{"compound": "aluminum-doped tetragonal HfO2 (space group P42/nmc) with Al on 6.25% of its cation sites and compensating vacancies on 1.56% of its O sites", "system": "epitaxial constraint: polar phase (111), biaxial strain +1%, orientation of lowest energy for this phase, 1 SQS, Hf30Al2O63", "method": "HSE06 on r2SCAN+rVV10 geometries", "remark": "not checked against measurements; the tetragonal cell is distorted, and is tetragonal only on average", "highest filled level relative to the polar Pca21 film's (aligned at the anions) [eV]": -0.08, "lowest empty level relative to the polar Pca21 film's (aligned at the anions) [eV]": 0.54}
{"compound": "antipolar o-HfO2 (Pbca) with Si substituted at 6.25% of the cation sites", "system": "epitaxial constraint: polar phase (111), biaxial strain -2%, orientation of lowest energy for this phase, 1 SQS, Hf30Si2O64", "method": "HSE06 on r2SCAN+rVV10 geometries", "remark": "not checked against measurements", "highest filled level relative to the polar Pca21 film's (aligned at the anions) [eV]": 0.19, "lowest empty level relative to the polar Pca21 film's (aligned at the anions) [eV]": -0.32}
{"compound": "polar orthorhombic (Pca21) Hf0.5Zr0.5O2", "system": "clamped to the polar phase's (001) plane at -2% biaxial strain, in its own lowest orientation, one quasi-random Hf16Zr16O64 cell", "method": "HSE06 on r2SCAN+rVV10 geometries", "remark": "not checked against measurements", "highest filled level relative to the polar Pca21 film's (aligned at the anions) [eV]": -0.04, "lowest empty level relative to the polar Pca21 film's (aligned at the anions) [eV]": -0.11}
{"compound": "Hf0.5Zr0.5O2 with the monoclinic P21/c structure and 6.25% cationic substitution by Ce", "system": "epitaxial constraint: polar phase (001), biaxial strain -1%, orientation of lowest energy for this phase, 1 SQS, Hf15Zr15Ce2O64", "method": "HSE06 on r2SCAN+rVV10 geometries", "remark": "not checked against measurements", "highest filled level relative to the polar Pca21 film's (aligned at the anions) [eV]": -0.09, "lowest empty level relative to the polar Pca21 film's (aligned at the anions) [eV]": 0.09}